Q: What does r²SCAN+rVV10 give for NaZn4As3 [Amm2, no. 38]?
A: The net moment is 0.00 μB/atom.

Q: What does DFT (PBE) give for Ni5Ta2S10 [P2/m, no. 10]?
A: The energy of formation is -0.56 eV/atom.